First-principles data

- methylated amorphous SiO₂ as a model for SiOCH, with 2.8 Si–CH₃ nm⁻² and 1.4 OH nm⁻², reaction hexyne → C6H10(CH3)* (in which the surface's Si-C bond parts, with what it took from the surface in brackets; hexyne = 3-hexyne), surface cell area 1.45 nm²: optB88-vdW//r2SCAN+rVV10 (remark: not checked against measurements; one patch of a glass that a learned potential made; the slab may have a lower form) final-state energy with products adsorbed, relative to reactants at infinite separation -0.53 eV
- amorphous silicon oxycarbide with 9% C and no H (modelled as Si42C10O64), reaction Si-C + HF → Si-F + H-C of one molecule with one Si-C bond, at one 1.98 Å bond picked for a low product, with the attacked Si bonded to 3 O and 1 C, and the leaving C to 4 Si at angles of 108°, 108° and 120° to the bond: r2SCAN+rVV10 (remark: this method missed its lab check on reaction energies; the glass is a bond-switching model) net reaction energy E_rxn (reference: molecule in vacuum and empty glass matrix, negative values favorable) -2.62 eV
- reaction TiF* + H* → Ti* + HF* on Al-terminated γ-TiAl(110): optB88-vdW//rev-vdW-DF2 (remark: this method puts whole depositions too far uphill) reaction energy at infinite separation of the adsorbed species 2.58 eV
- *SiH₃ → *SiH₂ + *H over Ir(111): r2SCAN+rVV10//rev-vdW-DF2 (remark: not checked against measurements) reaction energy at infinite separation of the adsorbed species -1.23 eV
- bare (0001) face of ruthenium, reaction Ti(NMe2)4 → Ti(NMe2)3* + NMe2* (Ti(NMe2)4 = tetrakis(dimethylamido)titanium), surface cell area 1.01 nm²: optB88-vdW//r2SCAN+rVV10 (remark: not checked against measurements) final-state energy with products adsorbed, relative to reactants at infinite separation -2.62 eV
- bare Mo(110), reaction [CHO2]* + MoCl5 → Cl* + [CHO2]MoCl4* at a full inhibitor layer of HCOOH (bound by HCOOH → CHO2* + ½ H2; 7.2 per nm²), 1.54 nm² cell: r2SCAN+rVV10 (remark: not checked against measurements) final-state energy with products adsorbed, relative to reactants at infinite separation -1.17 eV
- F-covered Rh(111) (1.0 F atoms per nm² on the terrace), etch step *Rh + *F → RhF(g) (the Rh is an adatom, and takes F from the terrace), 0.99 nm² supercell: RPBE//r2SCAN+rVV10 (remark: not checked against measurements; its electronic state is in doubt; r2SCAN+rVV10's magnetism here may be an artefact; the open-shell product is less sure) energy change of reaction through to fully separated products 2.67 eV, reaction energy of the product desorption step 2.84 eV, E_des of the product from its lowest-energy adsorbed state found 3.48 eV
- amorphous Si₃N₄ film surface with NH₂ and NH site densities of 4.3 and 4.3 nm⁻², respectively, reaction N-H* + MoCl5 → N-MoCl4* + HCl at a full inhibitor layer of 1,2-ethanedithiol (bound by ethanedithiol + NH2* → C2H5S2* + NH3; 3.4 per nm²), less one molecule per cell,, surface cell area 1.16 nm²: rev-vdW-DF2//r2SCAN+rVV10 (remark: not checked against measurements; its edge-sharing tetrahedra may be unusually reactive; one patch of a glass that a learned potential made; the reference layer relaxed to a lower form; the slab has a lower form) final-state energy with products adsorbed, relative to reactants at infinite separation -0.28 eV
- CN* dissociation to C* and N* on the Al/Co termination of CoAl(110): r2SCAN+rVV10//rev-vdW-DF2 (remark: not checked against measurements; the slab's lower magnetic state isn't used) reaction energy at infinite separation of the adsorbed species 0.00 eV
- AlN(0001) with every outermost Al atom capped, 75% by NH₂ and 25% by NH₃, reaction RuCpEt(CO)2 → Ru(C5H5)Et(CO)* + CO (RuCpEt(CO)2 = dicarbonyl(cyclopentadienyl)(ethyl)ruthenium), surface cell area 1.00 nm²: HSE06-D3(BJ)//r2SCAN+rVV10 (remark: not checked against measurements; the polar slab has an unscreened field) final-state energy with products adsorbed, relative to reactants at infinite separation 0.96 eV, ΔEr for non-interacting reactants going to non-interacting products 1.16 eV, byproduct desorption energy, E_des 0.20 eV
- amorphous HfO2 with 6.7 OH per nm², reaction [C4H9S]* + Hf(NEtMe)4 → NEtMe* + [C4H9S]Hf(NEtMe)3 (Hf(NEtMe)4 = tetrakis(ethylmethylamido)hafnium) at a full inhibitor layer of butanethiol (bound by BuSH + OH* → C4H9S* + H2O; 3.3 per nm²), less one molecule per cell,, 1.19 nm² cell: HSE06-D3(BJ)//r2SCAN+rVV10 (remark: not checked against measurements; one patch of a glass that a learned potential made; the separated products may be too high) ΔEr for non-interacting reactants going to non-interacting products 1.55 eV
- hydroxylated hexagonal La2O3(0001), with 10.0 OH per nm², reaction O-H* + O-HfCl3* → (O)2HfCl2* + HCl (later ligand exchange; following O-H* + HfCl4 → O-HfCl3* + HCl; the grafted Hf is bonded to one O and two OH of the surface), 1.20 nm² cell: HSE06-D3(BJ)//r2SCAN+rVV10 (remark: not checked against measurements) net reaction energy to the desorbed, separated products 2.15 eV, ΔEr at the best site identified, products at infinite separation 1.76 eV, surface reaction energy excluding product desorption 1.69 eV, E_des (product) 0.46 eV